According to B3LYP-D4/C-PCM, the second transition state in the aqueous cleavage of the Si-As bond of SiH2(OH)-AsH2 (a cluster model of arsenic-doped silicon) by water (helped by H3PO4) (3 further explicit waters, etchant at 1 mol/L, direct path with no adduct; at this point: Si-O forms, Si-As breaks and H transfer) has a silicon–arsenic separation along the bond to the leaving group of 2.426 Å, an imaginary-mode frequency νi (magnitude) of 48 cm^-1, a bond-forming Si–O distance of 3.168 Å and a ∠(incoming group···central atom–leaving group) of 162 degrees.